DFT results

| Compound | Space group | System | Theory | Result |
|---|---|---|---|---|
| Li2ZnSiS4 | I-4 | (112) surface | r²SCAN+rVV10 | surface energy 0.7 J/m² |
| palladium gold boride Pd4AuB | C2/m | (20-1) surface | r²SCAN | surface energy 1.5 J/m² |
| lithium praseodymium oxide LiPrO2 | P21/c | - | HSE06 | E_form -2.8 eV per atom |
| strontium calcium oxide Sr2CaO3 | Fddd | - | r²SCAN | E_form -3.0 eV per atom |
| Al2Sn2S5 | Pna21 | - | r²SCAN | E_form -0.9 eV per atom |
| barium strontium yttrium oxide BaSrY4O8 | Pmc21 | - | r²SCAN | E_form -3.6 eV per atom |
| Bi2OTe2 | P4/nmm | - | rev-vdW-DF2 | mass density 8.04 g/cm^3; energy relative to competing phases 95 meV per atom |
| cadmium manganese selenide CdMn4Se8 | F-43m | (100) surface | r²SCAN | work function Φ 5.4 eV |